| compound | symmetry | case | functional | substitution energy E_sub [eV] |
|---|---|---|---|---|
| Sr3SiO5 | I4/mcm, tetragonal | Ba_Sr defect (8-fold site), sublattice concentration 1/12 | SevenNet-0 (machine-learned potential) | 0.6 |